DFT results

Compound; Space group; Functional; Volume [Å3/atom]
HfPdIn; P63/mmc; DFT (r2SCAN); 18.7